Simulation summary

HSE06 run on Si (silicon), Ge_{Si}-Liᵢ finished: association energy for (Ge_{Si}-Liᵢ)⁺ formed from Ge_{Si}⁰ + Liᵢ⁺ (positive means attraction) = 0.02 eV
HSE06 run on GaN (gallium(III) nitride), In_{Ga}-O_{N} finished: association energy for (In_{Ga}-O_{N})⁺ formed from In_{Ga}⁰ + O_{N}⁺ (positive means attraction) = 0.13 eV
HSE06 run on alpha-quartz silicon dioxide (P3₂21), V_{Si}-Hᵢ finished: association energy for (V_{Si}-Hᵢ)⁺ formed from V_{Si}⁰ + Hᵢ⁺ (positive means attraction) = 1.84 eV, association energy for (V_{Si}-Hᵢ)⁰ formed from V_{Si}⁻ + Hᵢ⁺ (positive means attraction) = 3.83 eV
r2SCAN run on monoclinic hafnia (P2₁/c), Nb_{Hf}-Nᵢ (remark: Nb_Hf–N_i can rearrange into a lower defect; N_i can rearrange into a lower defect) finished: association energy for (Nb_{Hf}-Nᵢ)⁴⁺ formed from Nb_{Hf}⁺ + Nᵢ³⁺ (positive means attraction) = -0.28 eV, association energy for (Nb_{Hf}-Nᵢ)³⁺ formed from Nb_{Hf}⁺ + Nᵢ²⁺ (positive means attraction) = -0.36 eV, association energy for (Nb_{Hf}-Nᵢ)²⁺ formed from Nb_{Hf}⁺ + Nᵢ⁺ (positive means attraction) = 0.02 eV, association energy for (Nb_{Hf}-Nᵢ)⁰ formed from Nb_{Hf}⁺ + Nᵢ⁻ (positive means attraction) = 0.66 eV
HSE06 run on beta-gallium(III) oxide (C2/m), Ti_{Ga}-Hᵢ finished: association energy for (Ti_{Ga}-Hᵢ)²⁺ formed from Ti_{Ga}⁺ + Hᵢ⁺ (positive means attraction) = -0.37 eV, association energy for (Ti_{Ga}-Hᵢ)⁺ formed from Ti_{Ga}⁰ + Hᵢ⁺ (positive means attraction) = 0.02 eV
HSE06 run on zircon-type hafnium orthosilicate, P_{Si}-Si_{Hf} finished: association energy for EF at midgap (positive means attraction) = 0.64 eV, association energy for neutral defects (positive means attraction) = 2.29 eV
HSE06 run on zincblende SiGe, B_{Si}-B_{Si}, atomically ordered alloy (remark: B_Si–B_Si(-2) can rearrange into a lower defect; B_Si(-1) can rearrange into a lower defect) finished: association energy for EF at the VBM (positive means attraction) = -0.39 eV, association energy for EF at midgap (positive means attraction) = -0.39 eV, association energy for EF at the CBM (positive means attraction) = -0.39 eV, association energy for neutral defects (positive means attraction) = -0.39 eV
r2SCAN run on monoclinic ZrO2 (P21/c), Sc on Zr's site next to interstitial F (remark: Sc_Zr–F_i can rearrange into a lower defect; F_i can rearrange into a lower defect) finished: association energy for (Sc_{Zr}-Fᵢ)²⁻ formed from Sc_{Zr}⁻ + Fᵢ⁻ (positive means attraction) = -0.08 eV